Simulation summary

At the rev-vdW-DF2//r2SCAN+rVV10 level, the reaction MoO2Cl2 → MoOCl2* + O* at a full inhibitor layer of 1-hexyne (bound by BuCCH → C6H9* + ½ H2; 5.9 per nm²) on clean Mo(110) surface (1.54 nm² of surface per supercell) (remark: not checked against measurements; the inhibitors move aside, over an unknown barrier) shows a reaction energy from the separated reactants to the adsorbed products of -1.08 eV.
According to rev-vdW-DF2, the reaction CCHCH₂CO* + O* → CCHCHCO* + OH* on the Ru(0001) surface (remark: not checked against measurements) has an energy change of the surface reaction, each species adsorbed on its own of 0.28 eV.
At the RPBE//rev-vdW-DF2 level, the dissociation of adsorbed AlCl₄ into adsorbed AlCl₃ and Cl on the Al/Ir-terminated IrAl(110) surface (remark: this method puts whole depositions too far uphill) shows an energy change of the surface reaction, each species adsorbed on its own of -0.47 eV.
At the r2SCAN+rVV10//rev-vdW-DF2 level, dissociation of adsorbed CH₃C(CH₃)NH into CH₃C(CH₃)N* and H* on Al-terminated Al₃Ta(110) (remark: not checked against measurements) shows an energy change of the surface reaction, each species adsorbed on its own of -0.12 eV.
At the optB88-vdW//r2SCAN+rVV10 level, the reaction O-H* + Hf(MeCp)2Me2 → O-Hf(MeCp)2Me* + CH4 (Hf(MeCp)2Me2 = dimethylbis(methylcyclopentadienyl)hafnium) at a full inhibitor layer of acetic acid (bound by AcOH + OH* → C2H3O2* + H2O; 3.4 per nm²), less one molecule per cell, on a-SiO₂ with a surface OH coverage of 4.1 per nm² (1.45 nm² of surface per supercell) (remark: not checked against measurements; one patch of a glass that a learned potential made; the slab has a lower form) shows a reaction energy from the separated reactants to the adsorbed products of -2.71 eV.
At the RPBE//rev-vdW-DF2 level, CCHCHCCHC* dissociation into CHCCHCHC* and C* on Rh(111) with 4.0 preadsorbed N atoms per nm² (slab area 1.01 × 10⁻¹⁴ cm² per cell) (remark: not checked against measurements; the layer rearranges into a higher form than its reference, and a lower one may exist) shows an energy change of the surface reaction, each species adsorbed on its own of 0.02 eV.
At the rev-vdW-DF2//r2SCAN+rVV10 level, the reaction MoF6 → MoF5* + F* (opening one of the surface's Si-N bonds) on a-Si₃N₄ surface at coverages of 4.3 nm⁻² for F and 4.3 nm⁻² for NH (1.16 nm² of surface per supercell) (remark: not checked against measurements; its edge-sharing tetrahedra may be unusually reactive; one patch of a glass that a learned potential made; the slab has a lower form) shows a reaction energy from the separated reactants to the adsorbed products of -0.93 eV.
At the RPBE//rev-vdW-DF2 level, hydrogen atom transfer from adsorbed AlH(N(CH₃)₃) to the Co(0001) surface leaving adsorbed Al(N(CH₃)₃) (remark: this method puts whole depositions too far uphill) shows an energy change of the surface reaction, each species adsorbed on its own of -0.23 eV.
At the rev-vdW-DF2//r2SCAN+rVV10 level, the reaction MoF6 → MoF5* + F* at a full inhibitor layer of acetylacetone (enol) (bound by Hacac → C5H7O2* + ½ H2; 3.4 per nm²) on bare TiN(100) surface (1.78 nm² of surface per supercell) (remark: not checked against measurements; a product has no bond to the surface, and might desorb; its electronic state is in doubt) shows a reaction energy from the separated reactants to the adsorbed products of -1.96 eV.
According to ωB97M-V//r2SCAN+rVV10, the reaction SiH3Me → SiH2Me* + H* (opening one of the surface's Si-Si bonds; SiH3Me = methylsilane) on 2×1-reconstructed Si(100) with both atoms of each dimer terminated by one Cl apiece (1.18 nm² of surface per supercell) (remark: not checked against measurements) has a reaction energy from the separated reactants to the adsorbed products of 0.62 eV.
At the r2SCAN+rVV10//rev-vdW-DF2 level, the reaction CHNH* → CH* + NH* on Mo/Si-terminated tetragonal MoSi2(110) (remark: not checked against measurements) shows an energy change of the surface reaction, each species adsorbed on its own of -1.25 eV.
According to RPBE//rev-vdW-DF2, Mo(NH₂)Br(ad) → Mo(NH₂)(ad) + Br(ad) on β-Mo₂N(001) (Mo/N-terminated) (remark: this method puts whole depositions too far uphill; the program warned about an electronic state) has an energy change of the surface reaction, each species adsorbed on its own of 0.69 eV.
According to optB88-vdW//r2SCAN+rVV10, the reaction HfCp2Me2 → Hf(C5H5)Me2* + C5H5* (HfCp2Me2 = bis(cyclopentadienyl)dimethylhafnium) on bare C54-TiSi2(001) (1.57 nm² cell) (remark: not checked against measurements; other bonds change too; the slab has a lower form) has a reaction energy from the separated reactants to the adsorbed products of -2.42 eV.
At the optB88-vdW//rev-vdW-DF2 level, the reaction Al(N(CH3)2)3Br* → Al(N(CH3)2)2Br* + N(CH3)2* on Al-terminated γ-TiAl(110) (remark: this method puts whole depositions too far uphill) shows an energy change of the surface reaction, each species adsorbed on its own of -0.50 eV.
According to rev-vdW-DF2, the reaction Ir(Me-amd)(CO)2* + O* → Ir(Me-amd)(CO)* + CO2* on Ir(111) (Me-amd: N,N'-dimethylacetamidinate) (remark: this method puts whole depositions too far uphill) has an energy change of the surface reaction, each species adsorbed on its own of 0.44 eV.
According to optB88-vdW//rev-vdW-DF2, dissociation of adsorbed CH₃N into CH₃* and N* on Al-terminated Al₃Ti(110) (remark: not checked against measurements) has an energy change of the surface reaction, each species adsorbed on its own of 0.05 eV.
At the optB88-vdW//rev-vdW-DF2 level, the reaction Si₂H₆* + I* → SiH₃SiH₂* + HI* on the Cu(111) surface (remark: not checked against measurements; an adsorbate has partly split) shows an energy change of the surface reaction, each species adsorbed on its own of 1.48 eV.
According to r2SCAN+rVV10, the reaction Hf(NO3)4 → Hf(NO3)3* + NO3* on a-TiO₂ with a surface OH coverage of 4.1 per nm² (1.46 nm² of surface per supercell) (remark: not checked against measurements; one patch of a glass that a learned potential made) has a ΔE_rxn (separated reactants → adsorbed products, surface annealed) of -1.74 eV.
At the r2SCAN+rVV10 level, the reaction [S]* + HfCp2Me2 → Me* + [S]Hf(C5H5)2Me* (HfCp2Me2 = bis(cyclopentadienyl)dimethylhafnium) at a full inhibitor layer of butanethiol (bound by BuSH → C4H9* + S* + ½ H2; 2.7 per nm²) on bare W(110) (1.48 nm² cell) (remark: not checked against measurements; the separated products may be too high) shows a reaction energy between isolated reactants and isolated products of 3.70 eV.
According to HSE06-D3(BJ)//r2SCAN+rVV10, the reaction MeSH → SMe* + H* (by S-H scission; MeSH = methanethiol) on a-HfO₂ with a surface OH coverage of 6.7 per nm² (1.19 nm² of surface per supercell) (remark: not checked against measurements; one patch of a glass that a learned potential made; other bonds change too) has a ΔE_rxn (separated reactants → adsorbed products, surface annealed) of -0.85 eV.
At the HSE06-D3(BJ)//r2SCAN+rVV10 level, the reaction BH3(g) → BH2* + H* (dissociative adsorption; BH2 goes to the Ge atom and H to the Si atom) at two neighbouring rebonded atoms at a step's foot (bare Si and bare Ge) on otherwise hydrogen-terminated Si(001) 2x1 surface with rebonded SB-type steps (slab model with a 4.73 nm² lateral cell) (remark: not checked against measurements) shows an energy of reaction, from isolated reactants to product of -2.25 eV.
At the RPBE//r2SCAN+rVV10 level, the etch step HF(g) → F (on 2 Sr) + H (on 1 OH) (HF splitting its H-F bond, starting over Sr and O) on hydroxylated tetragonal SrTiO3(001), SrO-ended, with 3.3 OH that bridge two Sr and 3.3 lattice OH per nm² (periodic surface cell, 1.21 nm² in area) (remark: not checked against measurements; the surface is metastable, as it has a lower form) shows a reaction energy referenced to the separated reactants of -1.08 eV and an E(lowest product found) − E(separated reactants) for the same dissociation (product bonding may differ from the equation) of -1.36 eV.